When TiZnGa$_2$ [P4/mmm, No. 123] is calculated with SevenNet-l3i5 (machine-learned potential), the average volume per atom is 15 A^3/atom.
We ran r²SCAN on CaZn2O3 [Pmmn] and found that its average volume per atom is 12 A^3/atom.
We ran r²SCAN on CuRhF$_6$ [P$\bar{3}$, No. 147] (remark: doubtful: the run may have ended in a false, metastable or unconverged electronic or spin state) and found that its average volume per atom is 12 A^3/atom.
When Mg$_7$S$_2$Se$_2$Te$_3$ [R3m, No. 160] ((11$\bar{2}$0) plane strained biaxially by -1.5%) is calculated with r²SCAN, the average volume per atom is 28 A^3/atom.
We ran r²SCAN on Cd$_5$MgTe$_5$S [Cm, No. 8] and found that its average volume per atom is 27 A^3/atom.
We ran PBEsol on TiNb$_3$CN$_3$ [R3m, No. 160] and found that its average volume per atom is 10 A^3/atom.
We ran PBEsol on Hg$_3$RbNa$_2$BiAs [P3m1, No. 156] and found that its average volume per atom is 30 A^3/atom.
We ran PET-MAD-S 1.6 (machine-learned potential) on Hf$_3$Zr$_2$TiAg$_6$ [Cmm2, No. 35] and found that its average volume per atom is 19 A^3/atom.